Calculated properties

gas-phase DEA channel RhCl(CO)2 + e⁻ → RhCl(CO)⁻ + CO by PBE0-D3(BJ)//ωB97X-D3(BJ) (remark: not checked against measurements) => thermochemical threshold energy at 0 K -0.74 eV